DFT results

Crystal & Space group & Case & Functional & Remark & Mean magnitude of the group velocity on the Fermi surface [10⁵ m/s] \\
\hline
Hf$_{2}$CuGa intermetallic & Fm-3m & - & N12-SX & doubtful & 4.045 \\
ScZrRuCo intermetallic & P4mm & -1.2% biaxial strain in the (100) plane & HSE06 & doubtful & 5.209 \\
calcium lutetium gallium silicide (CaLuGaSi) & Amm2 & on the lattice of CaLaGaSi & optB86b-vdW & doubtful & 3.035 \\
lanthanum indium germanide (La$_{2}$InGe) & P4/mmm & - & SCAN & doubtful & 3.716 \\